Simulation summary

gallium mononitride (GaN), pair made of a Sc substitutional on Ga and a N vacancy, charge +2, spin 1/2, about Cs symmetry, nucleus: Ga with 4 N at 1.92 to 1.98 Å, 6.35 Å from the atom with the most spin, mean of 2 alike | r2SCAN on HSE06 geometries (remark: rough, as it's sensitive to the k-mesh; the isotropic part lacks core polarization; in a test radical the isotropic part was over 25% off the all-electron value) | ⁶⁹Ga isotropic hyperfine coupling 21.5 MHz | dipolar hyperfine coupling T(⁶⁹Ga) (A∥ = A_iso + 2T) 1.55 MHz
zinc-blende GaAs (space group F-43m), B on Ga's site next to interstitial H, charge 0, spin 1/2, about C3v symmetry, nucleus: Ga with 4 As at 2.45 to 2.46 Å, 10.49 Å from the atom with the most spin, mean of 3 alike | DD-PBE0 on HSE06 geometries (remark: the isotropic part lacks core polarization) | ⁶⁹Ga isotropic hyperfine coupling 7.56 MHz | dipolar hyperfine coupling T(⁶⁹Ga) (A∥ = A_iso + 2T) 0.17 MHz
beta-gallium sesquioxide (space group C2/m), Ca substitutional on Ga, charge 0, spin 1/2, on the Ga site with 6 O at a mean 2.00 Å, about C1 symmetry, nucleus: Ga with 4 O at 1.81 to 1.91 Å, 1.91 Å from the atom with the most spin | r2SCAN on HSE06 geometries (remark: the isotropic part lacks core polarization; in a test radical the isotropic part was over 25% off the all-electron value) | ⁶⁹Ga isotropic hyperfine coupling -74.2 MHz | dipolar hyperfine coupling T(⁶⁹Ga) (A∥ = A_iso + 2T) 1.52 MHz
gallium monophosphide (GaP), pair made of a Si substitutional on Ga and H at an interstitial site, charge +1, spin 1/2, about C3v symmetry, nucleus: Ga with 4 P at 2.34 to 2.35 Å, 2.34 Å from the atom with the most spin, mean of 3 alike | HSE (remark: this charge is never the stable one; the isotropic part lacks core polarization) | ⁶⁹Ga isotropic hyperfine coupling -31.4 MHz | dipolar hyperfine coupling T(⁶⁹Ga) (A∥ = A_iso + 2T) -1.59 MHz